Calculated properties

Task: estimate the PBEsol result for CdSb2 (space group No. 98) ((110) biaxial strain, ε = +1.5%).
Answer: density of states within about 0.2 eV of the Fermi level 0.147 states/eV per atom, energy relative to the unstrained cell 3.318 meV/atom and mean in-plane stress, positive in tension 1.100 GPa

Q: What does B3LYP give for ZnY2F8 (space group C2/m)?
A: The calculated band gap is 8.57 eV.